Computed values

The reaction O-H* + Ru(chd)(CO)3 → O-Ru(CO)3(chd·H)* (Ru(chd)(CO)3 = tricarbonyl(1,3-cyclohexadiene)ruthenium) on a-Ta2O5 slab with 4.7 surface OH per nm² (at a gas pressure of 10 Pa, in a 1.27 nm² simulation cell) was studied in transition-state theory on ωB97M-V//r²SCAN+rVV10 (remark: r2SCAN+rVV10 missed its lab check on sticking probabilities; one patch of a glass that a learned potential made; other bonds change too; the slab has a lower form; with estimated vibrations), where its log10 of the reverse rate constant in s⁻¹ (250 °C) equals 3.8. Within B3LYP-D4/C-PCM with no outer waters, [VOF3(OH)(H2O)]− in water (six-coordinate, distorted octahedral, singlet spin state) is found to have a O-H bond length of the most positive H of 0.970 Å, a zero-point energy of 122.6 kJ/mol and a coordination number of V of 6. Within r²SCAN-D4/SMD//B3LYP-D4, Si-Br cleavage in Si(SiH3)3-Br by F⁻ (halogen-etched Si cluster model, aqueous) (3 additional explicit H₂O, etchant at 1 mol L⁻¹, associative reaction path) (remark: this method missed its lab check) is found to have a Gibbs energy of the reactant complex relative to the separated reactants (25 °C) of 51.0 kJ/mol, a Gibbs energy of the intermediate relative to the separated reactants (adduct, 25 °C) of -28.7 kJ/mol and a Gibbs energy of the product complex relative to the separated reactants (25 °C) of -34.3 kJ/mol. Within DLPNO-CCSD(T)/CBS//B3LYP-D4 plus ωB97M-V/SMD solvation, the aqueous oxidation of the Si-Si bond of Si(OH)2F-SiH3 (a cluster model of silicon) by H2O2 (3 further explicit waters, etchant at 1 mol/L, multistep oxidation) (remark: this method missed its lab check; the change with temperature is unreliable) is found to have a log10 of the Eyring rate per bond in s⁻¹ (80 °C, 1 mol/L of etchant) of -1.1. Within detailed balance with unit sticking on r²SCAN+rVV10//rev-vdW-DF2, SiH2F2 on Co/Si-terminated CoSi(100) (remark: the same calculation in rev-vdW-DF2 missed its lab check on binding energies; some starts fell apart, so it may be short-lived; the slab's lower magnetic state isn't used) is found to have a log10 of the desorption rate constant in s⁻¹ (200 °C) of 1.3, a log10 of the desorption rate constant in s⁻¹ (300 °C) of 3.9 and a log10 of the desorption rate constant in s⁻¹ (400 °C) of 5.6. Within B2GP-PLYP-D3(BJ)//ωB97X-D3(BJ), gaseous Ir(CNMe)⁻ (singlet, anion of: (methyl isocyanide)iridium) is found to have an electronic energy of the triplet relative to the singlet of 0.97 eV. Mo((CH3)3CN)2 adsorbed on Si-terminated Mo3Si(110) was studied in rev-vdW-DF2, where its shortest bond from adsorbate Mo to surface Mo equals 2.53 Å, its shortest bond from adsorbate Mo to surface Si equals 2.60 Å, its shortest bond from adsorbate N to surface Si equals 1.81 Å, its longest C-C bond length within the adsorbate equals 1.54 Å, its longest Mo-N bond length within the adsorbate equals 1.95 Å and its longest C-N bond length within the adsorbate equals 1.49 Å. A Zn atom (neighbours O at 1.92, 1.97, 2.01 and 2.06 Å; nearest metal Zn at 2.76 Å; 4.6 Å from the defect) at an O vacancy (charge +1; the missing O was bonded to 1 Ga and 2 Zn; nearest metals Ga at 1.7 Å, Zn at 1.9 Å, Zn at 2.0 Å, Ga at 3.1 Å and Zn at 3.2 Å) in amorphous Ga-Zn oxide (Ga:Zn = 1:5) was studied in HSE06 on r²SCAN geometries (remark: a learned potential made the glass; this form is never the stable one in HSE06), where its net s spin on the atom (in its PAW sphere) equals 0.002 electrons, its net p spin on the atom (in its PAW sphere) equals 0.002 electrons and its net d spin on the atom (in its PAW sphere) equals 0.002 electrons. Mo(HN(CH3)2)(NH) adsorbed on Mo/N-terminated β-Mo2N(001) was studied in rev-vdW-DF2, where its shortest bond from adsorbate Mo to surface Mo equals 2.39 Å, its shortest bond from adsorbate N to surface Mo equals 2.16 Å, its longest Mo-N bond length within the adsorbate equals 2.22 Å and its C-N bond length within the adsorbate equals 1.48 Å. HfCp(NMe2)3 adsorbed on Si(100)-(2×1), with one OH and one H on each dimer, and every OH on the same side of the row (associative (non-dissociative) adsorption at 0.85 nm⁻²) was studied in r²SCAN+rVV10 (remark: not checked against measurements), where its adsorption energy (negative if bound) equals -1.00 eV. Within LAK on r²SCAN geometries, an In atom (bonded to 6 O; to 7 O without the defect; 3.25 Å from the defect) at an O vacancy holding one H (charge -1; as H on metal; the missing O was bonded to 2 In and 1 Ga; nearest metals In at 2.0 Å, In at 2.0 Å, In at 3.4 Å, In at 3.4 Å and In at 3.5 Å) in amorphous InGaO_x (In/Ga = 3/1) (remark: such values missed their lab check, which had only other elements; a learned potential made the glass; metals trap two of the electrons, and in HSE06 such forms are almost never as stable as charge +1) is found to have a quadrupole coupling C_Q of ¹¹⁵In of 156 MHz. Al substituting for Zn in wurtzite ZnO (P63mc) (defect charge +1, concentration 1e20 cm⁻³, carrier-phonon scattering not included) was studied in PBEsol (partly with r²SCAN force constants) + T-matrix and Boltzmann transport (remark: the same calculation in r2SCAN missed its lab check on dopants that give free carriers; the defect's scattering is probably a little low), where its mean phonon-defect scattering rate from the force-constant change alone (1.5 THz) equals 0.90 ns⁻¹, its mean phonon-defect scattering rate from the force-constant change alone (2 THz) equals 2.5 ns⁻¹, its mean phonon-defect scattering rate from the force-constant change alone (3 THz) equals 17 ns⁻¹ and its mean phonon-defect scattering rate from the force-constant change alone (4 THz) equals 30 ns⁻¹. an isolated Mo adatom on W(110) with 25% In in the top layer was studied in transition-state theory on r²SCAN+rVV10 (remark: not checked against measurements; the added element's arrangement is assumed), where its rate per path of hopping in the easiest direction (25 °C) equals 1.6e-21 s⁻¹, its rate per path of hopping in the easiest direction (100 °C) equals 1e-14 s⁻¹, its rate per path of hopping in the easiest direction (250 °C) equals 6e-07 s⁻¹ and its rate per path of hopping in the easiest direction (400 °C) equals 0.012 s⁻¹. wurtzite ZnO with Ca on 25% of the cation sites ((0001) film at -3% biaxial strain, one quasi-random Zn36Ca12O48 cell) was studied in LDA (remark: not checked against measurements), where its lattice constant a equals 3.224 Å and its lattice constant c equals 5.375 Å. Within r²SCAN+rVV10, a C atom (bonded to H and 2 C, and to Ru of the surface) of intact adsorbed acetylacetone (enol) on clean RuAl(110) (adsorption density 1.00 nm⁻²) is found to have a bond length C-H of 1.08 Å, a shortest bond length C-C of 1.43 Å, a longest bond length C-C of 1.45 Å, a bond length C-Ru (to the surface) of 2.16 Å and a height above the adsorbate-free surface's top heavy atom of 2.2 Å. Within LAK on r²SCAN geometries, an O vacancy (charge +1; the missing O was bonded to 1 In, 1 Ga and 1 Zn; nearest metals Ga at 1.9 Å, In at 2.1 Å, Zn at 2.7 Å, Zn at 2.8 Å and Zn at 3.4 Å) in low-density amorphous InGaZnO4 (5.53 g/cm³) (remark: not checked against measurements; a learned potential made the glass; it may ionize in a larger cell; this form is never the stable one in HSE06) is found to have a standard deviation of the whole ESR pattern from In, Ga and H hyperfine splittings of 96.7 mT, a standard deviation of the whole ESR pattern from In, Ga and H hyperfine splittings (without the nucleus that adds most) of 42.9 mT and a participation ratio of the spin (as a share of a cell of about 170 atoms) of 0.064. adsorbed F atom on the bare (0001) surface of titanium (0.84/nm² coverage) was studied in vdW-DF2 (remark: the same calculation in r2SCAN+rVV10 missed its lab check), where its adsorption energy (negative if bound) equals -6.55 eV and its adsorption energy (against half a free F2 molecule) equals -5.64 eV. Within PBE0-D3(BJ)//ωB97X-D3(BJ), the gas-phase ion-pair formation e⁻ + c-C4H8 → C4H7⁺ (SMILES [CH]1CCC1) + H⁻ + e⁻ (parent molecule: cyclobutane) (remark: not checked against measurements) is found to have a thermochemical threshold energy at 0 K of 10.42 eV. Within rev-vdW-DF2//r²SCAN+rVV10, the reaction [C4H10O2Si]H* + MoCl5 → [C4H10O2Si]MoCl4* + HCl at a full inhibitor layer of butyltrihydroxysilane (bound by Si(nBu)(OH)3 + H* → SiC4H11O2* + H2O; 2.8 per nm²), less one molecule per cell, on a-SiO2 slab with 4.1 surface OH per nm² (in-plane cell area 1.45 nm²) (remark: not checked against measurements; an unconfirmed saddle; one patch of a glass that a learned potential made; the slab has a lower form) is found to have a transition-state energy (relative to the separated reactants) of -0.10 eV and an activation barrier (from the adsorbed state) of 1.11 eV. The reaction Mo(CO)6 → Mo(CO)5* + CO at a full inhibitor layer of HCOOH (bound by HCOOH + OH* → CHO2* + H2O; 4.5 per nm²), less one molecule per cell, on a-Al2O3 slab with 7.2 surface OH per nm² (in-plane cell area 1.11 nm²) was studied in r²SCAN+rVV10 (remark: one patch of a glass that a learned potential made; the slab has a lower form), where its reacting Mo-O distance at the transition state equals 3.16 Å and its reacting Mo-C distance at the transition state equals 3.40 Å. Within PBE0-D3(BJ)/SMD//B3LYP-D4, the aqueous cleavage of the Zn-O bond of Zn(OH)(H2O)2-OZn(OH)(H2O)2 (a cluster model of an oxide of In, Ga, Zn or Sn, such as IGZO or ITO) by H2O2 (keeping its O-O bond) (3 additional explicit water molecules, 1 M etchant, pathway in which the metal first binds the incoming group) (remark: this method missed its lab check; the change with temperature is unreliable; the metal has fewer neighbors than in many solids, so may react far more easily than its film; the metal may hold too few waters; ωB97M-V's barriers on metals are below measured ones; forms with a further bridge, which can be much lower, were left out) is found to have a log10 of the Eyring rate per bond in s⁻¹ (80 °C, 1 mol/L of etchant) of 7.7. Within r²SCAN+rVV10, an unsupported 5-cation-layer (111) slab cleaved from ferroelectric o-Hf0.5Zr0.5O2 (Pca21) (c is the polar axis, cation planes alternate between Hf and Zr, in-plane strain +1.5% (biaxial), nothing adsorbed) (remark: not checked against measurements; includes the effect of the field from its faces' net charge) is found to have an excess stress per face along the cell's 7.25 Å edge (positive if tensile) of 2.36 N/m, an excess stress per face perpendicular to the cell's 7.25 Å edge (positive if tensile) of 1.16 N/m and a magnitude of the shear excess stress per face along the cell's 7.25 Å edge of 0.41 N/m. SiH3 adsorbed on Si-terminated NiSi2(111) precovered with 3.3 (EtCp) per nm² (slab cell with a surface area of 1.54 nm²) was studied in rev-vdW-DF2 (remark: this method missed its lab check on clean surfaces; the layer has a lower arrangement that the search missed; the search may have missed a lower arrangement of the layer; the clean surface's cell may differ in width), where its change in adsorption energy from the clean surface (positive if weaker) equals 0.49 eV. the reaction CHCCCH* → CHCCC* + H* on Ru(10-15) was studied in optB88-vdW//rev-vdW-DF2 (remark: the same calculation in rev-vdW-DF2 missed its lab check), where its activation barrier from the adsorbed reactant equals 0.86 eV and its energy of the transition state relative to the gas-phase reactant equals -3.78 eV. CHCCCH/Mo(321) was studied in detailed balance with unit sticking on rev-vdW-DF2 (remark: this method missed its lab check on binding energies), where its log10 of the desorption rate constant in s⁻¹ (200 °C) equals -42.5, its log10 of the desorption rate constant in s⁻¹ (300 °C) equals -31.9 and its log10 of the desorption rate constant in s⁻¹ (400 °C) equals -24.5. An O vacancy (charge +1; the missing O was bonded to 1 In, 1 Ga and 1 Zn; nearest metals Ga at 1.9 Å, Zn at 2.1 Å, Zn at 2.6 Å, In at 3.0 Å and Ga at 3.7 Å) in amorphous 2:1:2 indium-gallium-zinc oxide was studied in r²SCAN (remark: not checked against measurements; a learned potential made the glass; this form is never the stable one in HSE06), where its standard deviation of the whole ESR pattern from In, Ga and H hyperfine splittings equals 64.6 mT, its standard deviation of the whole ESR pattern from In, Ga and H hyperfine splittings (without the nucleus that adds most) equals 13.9 mT and its participation ratio of the spin (as a share of a cell of about 160 atoms) equals 0.044. An O atom (neighbours Zn at 1.90 Å (which has 4 O), Zn at 1.91 Å (4 O), In at 2.00 Å (4 O); 3.73 Å from the defect) at an O vacancy (charge +2; the missing O was bonded to 1 Ga and 2 Zn; nearest metals Ga at 1.8 Å, Zn at 2.6 Å, Zn at 3.0 Å, Zn at 3.3 Å and Zn at 3.5 Å) in amorphous 1:3:6 indium-gallium-zinc oxide (broadened by 1 eV, energy scale aligned to the experimental peak of ZnO) was studied in r²SCAN with a full core hole (remark: not checked against measurements; a learned potential made the glass; includes a lasting rearrangement of the glass), where its peak cross-section of the O K-edge absorption (1st of 4 peaks) equals 1.03 Mb, its peak cross-section of the O K-edge absorption (2nd of 4 peaks) equals 1.03 Mb, its peak cross-section of the O K-edge absorption (3rd of 4 peaks) equals 0.41 Mb and its peak cross-section of the O K-edge absorption (4th of 4 peaks) equals 0.38 Mb. the gas-phase dissociative ionization e⁻ + FeCp(OH) → FeCp⁺ + OH + 2 e⁻ was studied in ωB97M-V//ωB97X-D3(BJ) (remark: not checked against measurements), where its thermochemical threshold energy at 0 K equals 11.12 eV. A vacancy on the La sublattice in Al2La (Fd-3m) was studied in LAK + defect scattering theory (remark: not checked against measurements), where its residual resistivity in the dilute limit equals 35.6 μΩ cm per at.%. Ti substituting for B in Al7BN8 (Cm) (ordered alloy, chemical potentials referenced to the elemental phases) was studied in rev-vdW-DF2 with HSE06 band edges (remark: not converged with the cell's size; not checked against measurements), where its formation energy with Fermi level in mid gap equals -2.03 eV and its most stable charge with Fermi level in mid gap equals 1 e. SiMe3(NMe2) adsorbed on bare TiN(100) (associative (non-dissociative) adsorption at 0.86 nm⁻²) was studied in rev-vdW-DF2, where its shortest bond from adsorbate N to surface Ti equals 2.56 Å. trivalent Si center back-bonded to two Si atoms and one O atom near the Si(001)/HfSiO4 interface (0.7 Å into the Si from interface 1, the upper (001) face of Si against HfSiO4, total charge 0, reaction: Si• + H2 → Si-H + H) was studied in r²SCAN + harmonic transition-state theory (remark: one path at one site in one model; the released atom ends up bonded, not free; the products have a lower arrangement; only H's modes are counted; no tunnelling; the same calculation in HSE06 missed its lab check), where its kinetic isotope effect on the reverse rate, hydrogen over deuterium (at 125 °C) equals 4.2 and its kinetic isotope effect on the reverse rate, hydrogen over deuterium (at 400 °C) equals 2.3.